Computed values

r2SCAN meta-GGA gives orthorhombic MoIr₂Zn₂ (Cmmm, No. 65) a formation energy of -0.25 eV per atom.
r2SCAN meta-GGA gives rhombohedral Ba₂Rh₃IrO₁₂ (R3m, No. 160) a formation energy of -1.31 eV per atom.
r2SCAN meta-GGA gives triclinic In₁₁Sb₃O₂₄ (P1, No. 1) a formation energy of -1.77 eV per atom.
r2SCAN meta-GGA gives monoclinic Nb₄Pd₄Pt₃ (C2/m, No. 12) a formation energy of -0.51 eV per atom.
r2SCAN meta-GGA predicts that orthorhombic BaNi₂In₅ (Immm, No. 71) has a formation energy of -0.37 eV per atom.
r2SCAN meta-GGA predicts that orthorhombic Sr₆In₂Ga (Fmmm, No. 69) has a formation energy of -0.35 eV per atom.
r2SCAN meta-GGA gives Hf2MnIr (P4/mmm) a formation energy of -0.59 eV per atom.
r2SCAN meta-GGA gives trigonal BaBiPtO₆ (P312, No. 149) a formation energy of -1.31 eV per atom.